Simulation summary

When the reaction CH3CH2OH* → CH3CH2O* + H* on Rh(111) precovered with 1.9 (Cp) per nm² (1.57 nm² cell) is calculated with RPBE//rev-vdW-DF2 (remark: the reactant is unbound in this method, so this means little), the barrier height from the adsorbed reactant to the transition state is 0.83 eV.

When the recoil ejection of MoCl from the surface of clean Mo(100) surface after addition of 1.3 Cl/nm² (single trajectory, E_recoil = 8.232 eV, whole-group kick of MoCl (shared ligands counted) outward along the surface normal, 9 Mo-Mo + 1 Cl-Mo anchoring bonds, Mo depth 2.11 Å below the highest atom, 0.79 nm² cell at 0 K) is calculated with r2SCAN molecular dynamics, the magnetisation integrated within the MoCl group's atomic spheres at t = 171.19 fs is 3.94 μB, the magnetisation integrated within the MoCl group's atomic spheres at t = 220.31 fs is 4.06 μB and the magnetisation integrated within the MoCl group's atomic spheres at t = 287.29 fs is 4.02 μB.

When Zn replacing Si near the amorphous SiO2/amorphous InGaZnO4 interface (structural model 2) (at a depth of 1.6 Å in amorphous SiO2 from interface 2, 4-fold coordinated by O) is calculated with TASK (remark: one site in one model; one charge is only metastable; includes a wider rearrangement of the stack; involves a charge at which the stack's own anions bond to each other; not converged with the cell's size; the same calculation in HSE06 missed its lab check), the (+2/+1) charge transition level above the VBM of amorphous InGaZnO4 is -0.57 eV.

We ran r2SCAN molecular dynamics on the recoil ejection of Al from the surface of initially bare Al(111), then modified (added O: 10.9 per nm²) (kick along the outward normal to the Al atom, which has 9 Al-Al and 3 Al-O bonds to the surface and lies 0.68 Å below the highest atom, 0.83 nm² cell at 0 K, one trajectory after a recoil of 9.519 eV) and found that its force pulling the Al atom back toward the surface at 55.05 fs is 1.59 eV/Å, its force pulling the Al atom back toward the surface at 66.6 fs is 1.54 eV/Å, its force pulling the Al atom back toward the surface at 83.52 fs is 0.88 eV/Å and its force pulling the Al atom back toward the surface at 104.52 fs is 0.27 eV/Å.

We ran RPBE//r2SCAN+rVV10 on the reaction O-InMe2* + glycol → O-InMe(OCH2CH2OH)* + CH4 (co-reactant's ligand exchange; following O-H* + InMe3 → O-InMe2* + CH4; the grafted In is bonded to one O and one OH of the surface) on low-cristobalite SiO2(101) carrying 4.9 single (Q³) SiOH groups per 100 Å² (simulation cell of area 1.63 nm²) (remark: r2SCAN+rVV10 missed its lab check on barriers) and found that its energy barrier relative to the adsorbed reactants is 1.36 eV, its TS energy relative to isolated reactants is 0.82 eV and its reverse barrier from the adsorbed products is 1.37 eV.

When interstitial P in MgAl2O4 spinel (space group Fd-3m) is calculated with DD-RSH-CAM (remark: this charge state isn't settled), the r_min(P–O), charge state q = +3 is 1.58 Å, the r_min(P–O), charge state q = 0 is 1.59 Å and the r_min(P–O), charge state q = -1 is 1.67 Å.

When the etch step (*N)2SiF2 + HF(g) + HF(g) → (*N)SiF3 + *NH + HF(g) (HF breaking the Si-N back bond, with a second HF as the proton's relay; once the site has reacted with 1 HF) on amorphous Si3N4 surface terminated with 4.3 NH2 and 4.3 NH per nm² (Si center, neighbors before reaction F (1.59 Å), F (1.61 Å), N (1.73 Å) and N (1.75 Å), scission of the 1.73 Å bond, 1.16 nm² cell) is calculated with transition-state theory on rev-vdW-DF2//r2SCAN+rVV10 (remark: r2SCAN+rVV10 missed its lab check on barriers; a higher saddle may lie on the way; a proton is already shared or passed in the adsorbed state; its edge-sharing tetrahedra may be unusually reactive; one patch of a glass that a learned potential made; one site of one small amorphous model; the surface is metastable, as it has a lower form), the decadic logarithm of the barrier-crossing rate constant in s⁻¹ from the adsorbed state at 25 °C is -12.8, the decadic logarithm of the barrier-crossing rate constant in s⁻¹ from the adsorbed state at 250 °C is -1.9 and the decadic logarithm of the barrier-crossing rate constant in s⁻¹ from the adsorbed state at 600 °C is 3.9.

We ran HSE06 on r2SCAN geometries on an O atom (bonded to 3 In and 1 Zn; 3.27 Å from the defect) at interstitial H (charge -1; as a hydroxyl; nearest metals Zn at 2.5 Å, Zn at 2.6 Å, In at 2.7 Å, In at 2.8 Å and In at 2.9 Å) in amorphous In-Zn oxide (In:Zn = 2:1) (remark: such values missed their lab check; a learned potential made the glass; metals trap two of the electrons, and in HSE06 such forms are almost never as stable as charge +1; includes a lasting rearrangement of the glass; the sign means little, as η is near 1) and found that its NQCC C_Q for ¹⁷O is 1.79 MHz.

When an O atom (bonded to O and 2 Hf of the surface) of adsorbed atomic O on fluorinated monoclinic HfO2(001) surface with 7.6 bridging F atoms per nm² (surface concentration Γ = 0.95 nm⁻²) is calculated with PBEsol ΔSCF on r2SCAN+rVV10 geometries (remark: its lab check passed, but had no case like this; one of several forms of this termination; the surface is metastable, as it has a lower form; less sure, as electrons probably drifted into a level that the hole pulls down), the O 1s core-level binding energy (CLBE, from the surface's pre-adsorption vacuum level, aligned to one measured peak) is 538.32 eV and the XPS chemical shift of O 1s from the substrate component is 1.81 eV.

We ran r2SCAN on r2SCAN+rVV10 geometries on an N atom (in C4H13N2OTi; bonded to 2 C and Ti) of the adsorbed product of the step O-Ti(NMe2)3* + H2O → O-Ti(NMe2)2(OH)* + HNMe2 (earlier: Ti(NMe2)4 binds at O-H and loses NMe2 as HNMe2) on amorphous Ta2O5 surface with OH at an areal density of 4.7 nm⁻² (surface concentration Γ = 0.79 nm⁻²) (remark: one small patch, and a learned potential made the glass; the surface is metastable, as it has a lower form; the product may have lower forms) and found that its ground-state q_Bader(N) is -1.23 e, its final-state Bader charge of N, including the core-hole charge is -1.17 e and its Bader electrons gained by the adsorbate upon core-hole creation (overestimates the charge transfer) is 0.23.

When the Os_Ga defect in wurtzite gallium(III) nitride (space group P6_3mc, hexagonal) (charge +3, spin 1, about C3v symmetry, nucleus: Ga with 4 N at 1.94 to 1.96 Å, 4.55 Å from the atom with the most spin, mean of 3 alike) is calculated with PBEsol on HSE06 geometries, the Voronoi spin population of the atom is 0.001 electrons.

When the Re_Zr defect in zirconium oxide (ZrO2) (space group Pca2_1, orthorhombic) is calculated with r2SCAN with HSE06 band edges (remark: a further charge may be stable), the q_min (lowest stable charge state) is -5 e.

When a C atom (in a molecule with no bond to the surface; bonded to H and 2 C; one of 5 alike) of intact adsorbed aniline on Ru(0001), with a full layer of H in fcc hollows (coverage 0.99 per nm²) is calculated with r2SCAN on r2SCAN+rVV10 geometries, the ground-state q_Bader(C) is 0.06 e, the final-state Bader charge of C, including the core-hole charge is -1.25 e, the Bader electrons gained by the adsorbate upon core-hole creation (overestimates the charge transfer) is 0.37 and the initial-state C 1s CLS range over like atoms (max − min) is 0.25 eV.

We ran LC-ωPBE-D3(BJ)/SMD//B3LYP-D4 with no outer waters on the aqueous conversion of [Mg(H3SiO4)(OH)(H2O)4] (octahedral, singlet, ligand bound by 1 O, protonated at O ×3) to [Mg(H3SiO4)(OH)(H2O)3] (trigonal bipyramidal, singlet, ligand bound by 1 O, protonated at O ×3) (balanced by liquid water; ligand, in any protonation state: silicate) (remark: not checked against measurements) and found that its standard free energy change ΔG° at 25 °C is -0.8 kJ/mol.

When NH3-assisted hydrolysis of the Si–H bond of the silicon cluster model Si(SiH3)(OH)2-H in aqueous solution (3 additional explicit water molecules, 1 M etchant, associative mechanism) is calculated with ωB97M-V/SMD//B3LYP-D4 (remark: this method missed its lab check), the gas-phase electronic energy term in the Gibbs free energy barrier ΔG‡ at 25 °C is -0.8 kJ/mol, the solvation part of ΔG_act (continuum model, T = 25 °C) is 14.5 kJ/mol, the ZPE contribution to ΔG‡ at 25 °C is -0.5 kJ/mol, the thermal enthalpy component of the free energy barrier at 25 °C is -3.0 kJ/mol and the entropic component of the activation free energy (−TΔS, 25 °C) is 59.0 kJ/mol.

We ran HSE06 on interstitial Au in CaF2 (space group Fm-3m) (in the lowest form on its migration path) (remark: not checked against measurements) and found that its relaxation volume in charge state +1 with the Fermi level at the valence band maximum is 21.4 Å³ and its relaxation volume for q = +1, E_F at the CBM is 33.6 Å³.

When Sc_Ru in RuSi(110) (CsCl type, Ru/Si termination, depth 2.2 Å) is calculated with BEEF-vdW on rescaled rev-vdW-DF2 geometries (remark: the same calculation in rev-vdW-DF2 missed its lab check on pure metals), the Sc_Ru defect formation energy with chemical potentials from solid Sc and solid Ru is 0.74 eV and the segregation energy relative to the equivalent site 4.2 Å below the surface (negative if this site is favored) is -0.61 eV.

When an F atom (bonded to C; one of 2 alike) of intact adsorbed CF2 on adsorbate-free Cu(111) (surface concentration Γ = 1.14 nm⁻²) is calculated with r2SCAN+rVV10, the d(F–C) is 1.34 Å and the height above the topmost non-hydrogen atom of the adsorbate-free surface is 2.5 Å.

When a short-circuited Mo(110)/Hf0.5Zr0.5O2(001)/Mo(110) capacitor with a polar Pca2_1 film (8 cation planes thick, ordered alloy, bcc Mo strained to fit the film, abrupt single-domain model, polarization counted from cubic fluorite, with Sc in place of all the outermost cations and 1/2 O removed for each outermost cation at its top interface) is calculated with PBEsol on r2SCAN+rVV10 geometries (remark: not checked against measurements; such voltages were far off in lab checks, mostly with the wrong sign), the built-in potential at zero displacement field (top minus bottom electron barrier) is 0.22 V.

We ran RPBE//r2SCAN+rVV10 on the reaction 1/2 F2(g) → F(surface) on reconstructed clean C54-TiSi2(001) after adsorption of 7.7 F per nm² (cell area 1.57 nm²) (remark: not checked against measurements; a rebuilt layer, which a real surface needn't reach) and found that its mean reaction energy between zero coverage and this coverage is -3.87 eV and its interval-averaged reaction energy (coverage from 5.1/nm² to the current coverage) is -3.25 eV.

When the etch step (*Si)3Si(OCH3) + H2O(g) → (*Si)2Si(OCH3)(OH) + *SiH (H2O breaking the Si-Si back bond) on H-covered Si(111) with one adatom bound to each topmost Si (in-plane cell area of 1.15 nm²) is calculated with HSE06-D3(BJ)//r2SCAN+rVV10 (remark: its k-points omit Γ, so the gap may be too wide), the calculated E_gap (thin slab, incl. surface states, before reaction) is 1.84 eV, the slab HOMO energy vs. vacuum before the reaction step is -5.12 eV, the lowest unoccupied level of the slab relative to the vacuum level before reaction is -3.28 eV, the calculated electronic gap of the thin slab model at the TS geometry, counting surface states is 1.65 eV and the calculated electronic band gap of the product-adsorbed thin slab, with surface states included is 1.91 eV.

When the Cl-decorated O vacancy close to the interface of Si4O5N2 on Si(001) (at a depth of 0.3 Å in amorphous Si4O5N2 from interface 1) is calculated with TASK (remark: one site in one model; its depth differs with its charge; the same calculation in HSE06 missed its lab check), the E_t − E_v (+1/0), Si is 0.01 eV.

We ran r2SCAN on r2SCAN+rVV10 geometries on the adsorbed product of the step O-H* + ZrCl4 → O-ZrCl3* + HCl on Ge(100)-(2×1) with every dimer capped by one OH and one H, the OH groups aligned on one side of the row (surface concentration Γ = 0.78 nm⁻²) (remark: the product may have lower forms) and found that its change in vacuum level on adsorption (after minus before) is 0.84 eV.

We ran HSE06 on r2SCAN geometries on a Ga atom (bonded to 5 O at 1.88 to 1.99 Å) in amorphous mixed oxide of indium, gallium and zinc in the atomic proportions 1:4:1 (pristine structure from quench run 8) (remark: such values missed their lab check; a learned potential made the glass) and found that its gallium-71 quadrupolar coupling C_Q is 13.7 MHz.

We ran RPBE on a single Ti atom adsorbed at an A-type, square-microfaceted step of Hf(0001) (remark: the slab's magnetism may be an artefact) and found that its energy change on moving from the terrace to the foot of the step is -0.663 eV.

We ran DD-r2SCAN on the Br_O defect in monoclinic gallia (3-coordinate O site, mean O–Ga bond length 1.91 Å, spin-only moments 1 μB (charge +2) and 0 μB (charge +1)) (remark: one charge is never the lowest (negative U); the host also self-traps holes; such values missed their lab check) and found that its vertical valence-band-to-defect transition energy, initial charge +2 is 2.38 eV.

When Ga_Al-Y_Al in α-aluminium oxide (space group R-3c, rhombohedral) (charge -1, spin 1/2, about C1 symmetry, nucleus: O with 2 Al at 1.74 to 1.83 Å, 1 Ga at 2.04 Å and 1 Y at 2.20 Å, 2.04 Å from the atom with the most spin) is calculated with DD-PBE0 on HSE06 geometries (remark: this charge is never the stable one), the ¹⁷O A_iso is -176 MHz, the uniaxial hyperfine constant b of the oxygen-17 nucleus (A∥ = a + 2b) is -19.7 MHz, the C_Q(¹⁷O) is 2.44 MHz and the Voronoi spin population of the atom is 0.133 electrons.

We ran ωB97M-V/SMD//B3LYP-D4 on Ge-N scission by HCl at an oxidized Ge nitride surface (aqueous, cluster model GeF3-NH2) (3 additional explicit water molecules, 1 M preassociated etchant, associative pathway) (remark: this method missed its lab check) and found that its product-complex free energy at 25 °C, referenced to the free reactants is -85.3 kJ/mol.

When interstitial H in amorphous Ga-Zn oxide (Ga:Zn = 1:1) is calculated with DD-PBE0 (remark: a learned potential made the glass; not checked against measurements; in r2SCAN it would probably ionise first at some sites; a larger cell would probably lower r2SCAN's barrier at some sites), the σ(E_m,min) over sites, metal-bound H → OH, q = -1 is 0.37 eV.

When a missing oxygen atom with 2 added hydrogen atoms near the interface of o-HfO2(100) on a-SiO2 (0.7 Å beyond interface 1, inside orthorhombic HfO2) is calculated with r2SCAN (remark: one site in one model; not checked against measurements), the binding energy (positive if bound) relative to 2 separate atoms of interstitial H 6.1 Å into the orthorhombic HfO2 (Fermi level at the CBM of orthorhombic HfO2) is 0.39 eV.

We ran DD-PBE0 on HSE06 geometries on a Ga dopant on a Si site next to a vanadium dopant on a Si site in 4H-silicon carbide (4H polytype, charge -1, spin 1/2, on the hexagonal site of Si and the quasi-cubic site of Si, about Cs symmetry, nucleus: Si with 4 C at 1.85 to 1.90 Å, 3.11 Å from the atom with the most spin, mean of 2 alike) and found that its Voronoi spin population of the atom is 0.009 electrons.

We ran r2SCAN on wz-ZnO with a cation-site Ca concentration of 25% ((0001) film, equibiaxial strain +3%, one SQS realization, cell contents Zn36Ca12O48) (remark: not checked against measurements) and found that its basal-plane static dielectric constant at fixed strain is 9.25 and its ε_∥(0) for E ∥ c at fixed strain is 11.52.